Computed values

Ni2HgF6 (P-31m) / r2SCAN+U / effective mass of electrons 0.53 m_0
PbMo2O11Se2 (P-1) / r2SCAN+rVV10 / effective mass of electrons 5.60 m_0